ordered Sc2Te2.5S0.5 (#12) was studied in r2SCAN+rVV10, where its rms displacement at 298 K (Sc, a) equals 0.100 Å, its rms displacement at 298 K (Sc, b) equals 0.102 Å, its rms displacement at 298 K (Sc, c) equals 0.107 Å, its rms displacement at 298 K (Te, a) equals 0.105 Å, its rms displacement at 298 K (Te, b) equals 0.099 Å and its rms displacement at 298 K (Te, c) equals 0.098 Å.
the molybdenum chloride MoCl3 (#163) (evaluated at temperature T = 600 K) was studied in r2SCAN+U+rVV10, where its lattice thermal conductivity equals 1.7 W/(m K), its isotopically pure lattice thermal conductivity equals 1.7 W/(m K), its lattice thermal conductivity in 100 nm grains equals 1.5 W/(m K), its lattice thermal diffusivity equals 1.0 mm²/s, its isochoric heat capacity equals 1.67 MJ/(m³ K) and its heat capacity weighted anharmonic linewidth percent of frequency equals 2.9.
Within r2SCAN+U, NiNaAsO4 (#148) is found to have a calculated band gap of 3.67 eV.
Within HSE06+SOC, holes in Sr3GeO (Pnma) is found to have a Seebeck coefficient at 900 K (doping 1e+18 per cm³) of 360 μV/K, a Seebeck coefficient at 900 K (doping 1e+19 per cm³) of 384 μV/K, a Seebeck coefficient at 900 K (doping 1e+20 per cm³) of 207 μV/K and a Seebeck coefficient at 900 K (doping 1e+21 per cm³) of 71 μV/K.
Within r2SCAN meta-GGA, TbZnSn (P63/mmc) is found to have a plasma energy of 2.3 eV, a root mean square Fermi speed of 0.56 ×10⁶ m/s, a coupling weighted logarithmic mean phonon energy of 13 meV, a coupling weighted root mean square phonon energy of 15 meV, a lambda times mean square phonon energy of 29 meV² and a phonon energy below which half of lambda lies of 14 meV.
Within r2SCAN meta-GGA, BiScTeO6 (P-31c) (at 600 K) is found to have a frequency below which heat is carried (50%) of 59 cm-1 and a frequency below which heat is carried (90%) of 419 cm-1.
Within r2SCAN meta-GGA, Lu 4d core-level photoemission in zircon-type VLuO4 (reference: lutetium, in space group 194) is found to have a binding energy shift of -1.59 eV, an initial state part of the shift of -3.65 eV and a screening part of the shift of 2.06 eV.
the francium titanium oxide Fr2Ti2O5 (#12) was studied in r2SCAN+U, where its energy above hull equals 0.0 meV/atom, its density equals 6.13 g/cm³ and its formation energy with spin-orbit coupling equals -2.836 eV/atom.
Ga5As3Se3 (#25) was studied in r2SCAN+rVV10 and r2SCAN, where its elastic constant (C11) equals 121 GPa, its elastic constant (C12) equals 13.9 GPa, its elastic constant (C13) equals 35.5 GPa, its elastic constant (C22) equals 116 GPa, its elastic constant (C23) equals 35.5 GPa and its elastic constant (C33) equals 82.2 GPa.
Within r2SCAN meta-GGA, Zn2TeO5 (#15) is found to have a highest mode slope of 5.5 cm-1/GPa, a highest mode Gruneisen parameter of 1.11, a least Gruneisen parameter of modes from 50 cm-1 of -0.1 and a bulk modulus of 150 GPa.
Within r2SCAN meta-GGA, the lithium aluminum selenide LiAlSe2 (#33) is found to have an isochoric specific heat at 298 K of 0.461 J/(g K).
C24H20BCs (#121) was studied in r2SCAN and r2SCAN+rVV10 (remark: signs depend on the cell's orientation), where its ions' part of the Pockels coefficient (r41) equals -0.24 pm/V and its ions' part of the Pockels coefficient (r63) equals -0.22 pm/V.
the lithium lanthanum germanide LiLaGe2 (#62) was studied in r2SCAN+SOC (remark: The undoped crystal's own electrons and holes change the coefficient by 10 μV/K or more up to 10²¹ per cm³ at 300 K, up to 10²¹ at 600 K and up to 10²¹ at 900 K, and the second set's often at heavier doping and lower temperature too. Those values, of which some even have their sign reversed, hang on the overlap, and on giving electrons and holes the same relaxation time. r2SCAN can close a real gap. HSE06 gives these bands no gap), where its undoped conductivity over relaxation time (a, 300 K) equals 57 ×10¹⁸ per Ω m s, its undoped conductivity over relaxation time (a, 600 K) equals 56 ×10¹⁸ per Ω m s, its undoped conductivity over relaxation time (a, 900 K) equals 55 ×10¹⁸ per Ω m s, its undoped conductivity over relaxation time (b, 300 K) equals 140 ×10¹⁸ per Ω m s, its undoped conductivity over relaxation time (b, 600 K) equals 150 ×10¹⁸ per Ω m s and its undoped conductivity over relaxation time (b, 900 K) equals 150 ×10¹⁸ per Ω m s.
Mo3WTe2Se2S4 (#156) was studied in r2SCAN+rVV10, where its mean phonon frequency (W) equals 161 cm-1, its mean phonon frequency (Mo) equals 225 cm-1, its mean phonon frequency (Te) equals 147 cm-1, its mean phonon frequency (Se) equals 192 cm-1 and its mean phonon frequency (S) equals 312 cm-1.
Holes in CaCuSF (P4/nmm) was studied in HSE06+SOC, where its Seebeck coefficient at 900 K (doping 1e+18 per cm³) equals 760 μV/K, its Seebeck coefficient at 900 K (doping 1e+19 per cm³) equals 561 μV/K, its Seebeck coefficient at 900 K (doping 1e+20 per cm³) equals 363 μV/K and its Seebeck coefficient at 900 K (doping 1e+21 per cm³) equals 165 μV/K.
Within r2SCAN meta-GGA, α-GaO(OH) (Pnma) is found to have a mean longitudinal polar phonon of 83 meV.
P-type carriers in Ag3NSeO3 (#161) was studied in HSE06+SOC, where its Seebeck coefficient at 900 K (doping 1e+18 per cm³) equals 797 μV/K, its Seebeck coefficient at 900 K (doping 1e+19 per cm³) equals 599 μV/K, its Seebeck coefficient at 900 K (doping 1e+20 per cm³) equals 400 μV/K and its Seebeck coefficient at 900 K (doping 1e+21 per cm³) equals 203 μV/K.
the calcium lanthanum platinum oxide CaLa2PtO6 (#14) (evaluated at temperature T = 600 K) was studied in r2SCAN meta-GGA, where its lattice thermal conductivity equals 1.8 W/(m K), its isotopically pure lattice thermal conductivity equals 1.8 W/(m K), its lattice thermal conductivity in 100 nm grains equals 1.6 W/(m K), its lattice thermal diffusivity equals 0.65 mm²/s, its isochoric heat capacity equals 2.83 MJ/(m³ K) and its heat capacity weighted anharmonic linewidth percent of frequency equals 5.9.
Within PBEsol+SOC, D022 Pd3Ta (#139) is found to have an electron phonon coupling lambda of 0.17, a three lowest branches share of lambda of 33 %, a superconducting temperature of 0.00 K, a superconducting temperature anisotropic of 0.00 K, a Sommerfeld coefficient with phonon enhancement of 3.7 mJ/(K² mol of formula units) and a states of both spins at Fermi level of 0.34 per eV per atom.
Within r2SCAN+SOC, p-type carriers in barium magnesium hafnium oxide BaMg2Hf2O7 (#139) is found to have a Seebeck coefficient at 600 K (doping 1e+18 per cm³) of 724 μV/K, a Seebeck coefficient at 600 K (doping 1e+19 per cm³) of 525 μV/K, a Seebeck coefficient at 600 K (doping 1e+20 per cm³) of 328 μV/K and a Seebeck coefficient at 600 K (doping 1e+21 per cm³) of 135 μV/K.
Mo 3d5/2 core-level photoemission in lanthanum molybdenum oxide La2MoO6 (#142) was studied in HSE06 hybrid DFT, where its binding energy from the valence band top equals 229.18 eV.
Hf3C2N (#71) was studied in PBEsol+SOC, where its superconducting temperature at other mu star (0.10) equals 0.51 K and its superconducting temperature at other mu star (0.16) equals 0.00 K.
Within HSE06+SOC, p-type carriers in tin sulfide SnS (#36) is found to have a Seebeck coefficient at 900 K (doping 1e+18 per cm³) of 619 μV/K, a Seebeck coefficient at 900 K (doping 1e+19 per cm³) of 422 μV/K, a Seebeck coefficient at 900 K (doping 1e+20 per cm³) of 242 μV/K and a Seebeck coefficient at 900 K (doping 1e+21 per cm³) of 120 μV/K.
Within r2SCAN+U, 9R-NiCsF3 (evaluated at temperature T = 300 K) is found to have a lattice thermal conductivity of 2.1 W/(m K), an isotopically pure lattice thermal conductivity of 2.1 W/(m K), a lattice thermal conductivity in 100 nm grains of 1.7 W/(m K), a lattice thermal diffusivity of 0.93 mm²/s, an isochoric heat capacity of 2.28 MJ/(m³ K) and a heat capacity weighted anharmonic linewidth percent of frequency of 2.9.
Within r2SCAN meta-GGA, Sc3Te2S2 (#12) is found to have a mean phonon frequency (Sc) of 185 cm-1, a mean phonon frequency (Te) of 111 cm-1 and a mean phonon frequency (S) of 238 cm-1.
Within r2SCAN meta-GGA, AlSrIO6 (#163) is found to have a mean on site force constant (Sr) of 106 N/m, a mean on site force constant (Al) of 320 N/m, a mean on site force constant (I) of 947 N/m and a mean on site force constant (O) of 257 N/m.
Electrons in YCuSnS3 (P21/m) was studied in HSE06+SOC, where its highest power factor over relaxation time (with a coefficient of at least 100 microvolt per K, 300 K) equals 10 ×10¹⁰ W/(m K² s).
AtCl3 (#36) was studied in r2SCAN+rVV10, where its isochoric specific heat at 298 K equals 0.300 J/(g K).
Within r2SCAN+rVV10, the barium gadolinium selenide BaGd2Se4 (#62) (evaluated at temperature T = 600 K) is found to have a frequency below which heat is carried (50%) of 39 cm-1 and a frequency below which heat is carried (90%) of 94 cm-1.
Holes in TiRuRhAl (F-43m) was studied in r2SCAN+SOC (remark: The undoped crystal's own electrons and holes change the coefficient by 10 μV/K or more up to 10¹⁹ per cm³ at 300 K, up to 10²⁰ at 600 K and up to 10²⁰ at 900 K, and the second set's often at heavier doping and lower temperature too. Those values, of which some even have their sign reversed, hang on the gap, and on giving electrons and holes the same relaxation time. HSE06 gives these bands a gap of 0.45 eV), where its highest power factor over relaxation time (300 K) equals 7.9 ×10¹⁰ W/(m K² s), its highest power factor over relaxation time (600 K) equals 22 ×10¹⁰ W/(m K² s) and its highest power factor over relaxation time (900 K) equals 47 ×10¹⁰ W/(m K² s).
Within r2SCAN+U+rVV10, VSe2F5 (#2) is found to have an energy of formation of -2.08 eV/atom.
Within r2SCAN meta-GGA, β-ZnPrPO is found to have a nearest neighbours (Pr–O) of 2.40 Å and a nearest neighbours (Zn–P) of 2.41 Å.